| compound | symmetry | functional | computed electronic band gap [eV] |
|---|---|---|---|
| LaBi3In4O12 | Pm | r2SCAN0 | 5.05 |
| calcium magnesium zinc nitride Ca2MgZnN | P4/mmm, tetragonal | HSE12s | 0.00 |